Al2 Mg3 O6 [R3m] by GAM => hole effective mass m_h* harmonically averaged over directions 3.142 m0
Ba3 O7 Ti2 [I4/mmm] by optB86b-vdW+U (remark: doubtful) => hole effective mass m_h* harmonically averaged over directions 5.360 m0
Mo1 O6 W1 [P-1] by DFT-HSE06 (remark: doubtful) => hole effective mass m_h* harmonically averaged over directions 1.866 m0
Br2 Cl1 Tl3 [P-3m1] by DFT-r2SCAN (remark: doubtful) => hole effective mass m_h* harmonically averaged over directions 0.443 m0